First-principles data

Formula	Space group	System	Method	Néel temperature TN from a fit to the energies of magnetic orderings [K]	measured
cubic perovskite thallium manganese chloride	No. 221	transition: Néel	r2SCAN+U fit to orders, Monte Carlo	105	TlMnCl3 (phase not stated): Néel temperature 118 K (weakly ferromagnetic at 108 K)